2-atom In cluster on the clean buckled-dimer Ge(100)-p(2×2) surface, most stable isomer lying flat on the surface | r²SCAN+rVV10 (remark: may include a change of the surface itself) | smallest In-In separation within the cluster 2.92 Å | shortest bond length to surface Ge 2.70 Å | Q_Bader of the cluster 0.69 e | net spin magnetization of the cluster by Hirshfeld partitioning 0.0 Bohr magnetons | cluster/support interaction energy with the isolated cluster kept at its adsorbed geometry (positive for attraction) 4.33 eV